First-principles data

| Formula | Symmetry | Case | Theory | Result | measured |
|---|---|---|---|---|---|
| LiSbTe2 | R-3m, rhombohedral | - | DFT (PBE) | average electron effective mass 0.15 m0 | - |
| fluorite-type CoSi2 | Fm-3m | at 5 GPa | r2SCAN meta-GGA | electron-phonon resistivity at 300 K 8.2 uOhm cm | CoSi2 (fluorite, Fm-3m) at ambient pressure: resistivity = 15 μΩ cm (298 K, approximate) |